Simulation summary

- MgZn4S3Se2 [#160], ε_[1-100] = +2.4%, uniaxial: PBEsol lowest zone-center optical phonon frequency (negative if imaginary) 37.86 cm-1, ε∞ (isotropic average) 6.129, static refractive index n(0) averaged over directions 2.476
- Nb2Ta2CN3 [#6]: PBEsol (remark: without LO-TO splitting) ω_max(Γ) 695 cm-1